{"compound": "non-crystalline Ga2O3", "system": "O atom (bonded to 4 Ga; 3.31 Å from the defect) at interstitial H (charge -1; as H on metal; nearest metals Ga at 1.6 Å, Ga at 2.8 Å, Ga at 2.9 Å, Ga at 3.0 Å and Ga at 3.2 Å)", "method": "HSE06 on r2SCAN geometries", "remark": "such values missed their lab check; a learned potential made the glass; usually not the lowest form at this charge", "¹⁷O C_Q [MHz]": 2.88}
{"compound": "α-cristobalite SiO2(101) with 4.9 single silanols per nm²", "system": "band of the O-H stretch of OH bonded to Si (one mode per cell) at the reacting site after the step O-SiH2I* + H2O → O-SiH2(OH)* + HI (earlier: SiH2I2 binds at O-H and loses I as HI), 1.6 nm² cell", "method": "r2SCAN+rVV10", "remark": "such values missed their lab check in r2SCAN+rVV10; the product may have lower forms", "wave number (harmonic) [cm-1]": 3768, "ν_anh (Morse estimate) [cm-1]": 3577, "harmonic frequency with H replaced by D [cm-1]": 2744}
{"compound": "otherwise H-covered Si(001)-2×1", "system": "reaction SnCl4(g) → SnCl3* + Cl* (dissociative adsorption; SnCl3 goes to the Ge atom and Cl to the Si atom) at the two atoms of one dimer (bare Si and bare Ge), 2.36 nm² cell", "method": "r2SCAN+rVV10", "change in the product's energy relative to the separated reactants on including ZPE [eV]": 0.04}
{"compound": "a-InGaZnO (In:Ga:Zn = 2:1:2)", "system": "O atom (bonded to 2 In and 1 Ga; 2.89 Å from the defect) at an O vacancy (charge +2; the missing O was bonded to 3 In; nearest metals In at 2.2 Å, In at 2.9 Å, In at 3.0 Å, Zn at 3.1 Å and Ga at 3.6 Å)", "method": "r2SCAN", "remark": "such values missed their lab check; a learned potential made the glass", "¹⁷O C_Q [MHz]": 5.44, "asymmetry η_Q of the quadrupole coupling tensor": 0.48}
{"compound": "transition state of the gas-phase silylation WH2Cp2 + SiH4 → WH2(SiH3)Cp + CpH", "system": "step 2 of 2 on the singlet surface", "method": "ωB97X-D3(BJ)", "H-C bond distance (bond that forms during the reaction) [Å]": 1.65, "Mayer bond order of the new H–C bond made by the reaction": 0.26}
{"compound": "the reaction CoH* → Co* + H* on Co/Si-terminated CoSi(100)", "method": "r2SCAN+rVV10//rev-vdW-DF2", "remark": "this method puts whole depositions too far uphill; the energy of spin polarization is rev-vdW-DF2's; the slab's lower magnetic state isn't used", "reaction energy at infinite separation of the adsorbed species [eV]": 0.51}
{"compound": "α-AlF3", "space_group": "R-3c", "system": "Y on Al's site", "method": "DD-RSH-CAM", "highest stable charge state [e]": 1, "lowest value of q among the stable charge states [e]": 0.00}
{"compound": "Cl-covered Si(100)-p(2×1) with all dimers doubly occupied (one Cl per dimer Si)", "system": "Hf atom (in F4Hf; bonded to 4 F, and to Cl of the surface) of reacted HfF4 (turned into ClF4Hf (with Cl from the slab, on Si)), at a coverage of 0.85/nm²", "method": "r2SCAN on r2SCAN+rVV10 geometries", "remark": "other products may be lower; less sure, as electrons probably drifted into a level that the hole pulls down", "Bader charge of Hf with the core hole (hole charge included) [e]": 2.81, "Bader electrons gained by the adsorbate upon core-hole creation (overestimates the charge transfer)": 0.42}